First-principles data

SevenNet-0 (machine-learned potential) predicts that Zn2Hg2CdS5 in R3m has a second-order elastic constant C44 of 14.68 GPa, a Poisson's ratio from the Hill-averaged bulk and shear moduli of 0.356, a polycrystalline longitudinal sound velocity of 3.731 km s⁻¹, a transverse acoustic velocity vT in polycrystalline form of 1.764 km s⁻¹ and a Debye characteristic temperature from elastic data of 204.7 K. rigid-ion Morse (force field) predicts that Zn3Mg4O7 in I4/mmm has a second-order elastic constant C44 of 112.2 GPa, a Poisson's ratio from the Hill-averaged bulk and shear moduli of 0.251, a polycrystalline longitudinal sound velocity of 7.846 km s⁻¹, a transverse acoustic velocity vT in polycrystalline form of 4.527 km s⁻¹ and a Debye characteristic temperature from elastic data of 710.9 K. PET-MAD-S 1.6+D3(BJ) (machine-learned potential) gives ZnBeTe2 in I-42d a second-order elastic constant C44 of 41.56 GPa, a Poisson's ratio from the Hill-averaged bulk and shear moduli of 0.252, a polycrystalline longitudinal sound velocity of 4.151 km s⁻¹, a transverse acoustic velocity vT in polycrystalline form of 2.390 km s⁻¹ and a Debye characteristic temperature from elastic data of 270.4 K. PET-MAD-S 1.6 (machine-learned potential) predicts that NaTaN2 in I-42d has a second-order elastic constant C44 of 47.91 GPa, a Poisson's ratio from the Hill-averaged bulk and shear moduli of 0.276, a polycrystalline longitudinal sound velocity of 4.154 km s⁻¹, a transverse acoustic velocity vT in polycrystalline form of 2.311 km s⁻¹ and a Debye characteristic temperature from elastic data of 305.5 K. GGA-PBEsol predicts that AuIr2Ca3 in P4/mmm has a second-order elastic constant C44 of 46.34 GPa, a Poisson's ratio from the Hill-averaged bulk and shear moduli of 0.311, a polycrystalline longitudinal sound velocity of 3.599 km s⁻¹, a transverse acoustic velocity vT in polycrystalline form of 1.883 km s⁻¹ and a Debye characteristic temperature from elastic data of 231.1 K. PET-OMat-S (machine-learned potential) predicts that Ta2W2Ir in I4/mmm has a second-order elastic constant C44 of 93.58 GPa, a Poisson's ratio from the Hill-averaged bulk and shear moduli of 0.369, a polycrystalline longitudinal sound velocity of 4.415 km s⁻¹, a transverse acoustic velocity vT in polycrystalline form of 2.011 km s⁻¹ and a Debye characteristic temperature from elastic data of 264.1 K. MACE-MPA-0 (machine-learned potential) gives Al2CO in P-4m2 a second-order elastic constant C44 of 113.8 GPa, a Poisson's ratio from the Hill-averaged bulk and shear moduli of 0.273, a polycrystalline longitudinal sound velocity of 9.929 km s⁻¹, a transverse acoustic velocity vT in polycrystalline form of 5.545 km s⁻¹ and a Debye characteristic temperature from elastic data of 819.5 K. PET-OMAD-S (machine-learned potential) predicts that alpha-B (under 10 GPa pressure) has a second-order elastic constant C44 of 224.0 GPa, a Poisson's ratio from the Hill-averaged bulk and shear moduli of 0.123, a polycrystalline longitudinal sound velocity of 14.12 km s⁻¹, a transverse acoustic velocity vT in polycrystalline form of 9.261 km s⁻¹ and a Debye characteristic temperature from elastic data of 1592 K. In the lab, B (phase not stated) at ambient pressure shows a Poisson's ratio of 0.089, a longitudinal speed of sound of 14.2 km/s (ceramic, ultrasonic velocity), a transverse speed of sound of 9 km/s and a Debye temperature of 1250 K. GGA-PBEsol gives Heusler TiNi2Ga in Fm-3m a second-order elastic constant C44 of 103.2 GPa, a Poisson's ratio from the Hill-averaged bulk and shear moduli of 0.357, a polycrystalline longitudinal sound velocity of 5.761 km s⁻¹, a transverse acoustic velocity vT in polycrystalline form of 2.715 km s⁻¹ and a Debye characteristic temperature from elastic data of 394.6 K. PET-OMat-S (machine-learned potential) predicts that NiPdSi in P4/nmm has a second-order elastic constant C44 of 62.29 GPa, a Poisson's ratio from the Hill-averaged bulk and shear moduli of 0.350, a polycrystalline longitudinal sound velocity of 5.640 km s⁻¹, a transverse acoustic velocity vT in polycrystalline form of 2.705 km s⁻¹ and a Debye characteristic temperature from elastic data of 386.7 K. DFT-LDA predicts that KNa2As in Fm-3m has a second-order elastic constant C44 of 20.23 GPa, a Poisson's ratio from the Hill-averaged bulk and shear moduli of 0.237, a polycrystalline longitudinal sound velocity of 4.119 km s⁻¹, a transverse acoustic velocity vT in polycrystalline form of 2.419 km s⁻¹ and a Debye characteristic temperature from elastic data of 280.4 K. PET-MAD-S 1.6 (machine-learned potential) gives Mg2SrP2O8 in P-3 a second-order elastic constant C44 of 26.22 GPa, a Poisson's ratio from the Hill-averaged bulk and shear moduli of 0.341, a polycrystalline longitudinal sound velocity of 6.395 km s⁻¹, a transverse acoustic velocity vT in polycrystalline form of 3.140 km s⁻¹ and a Debye characteristic temperature from elastic data of 432.8 K.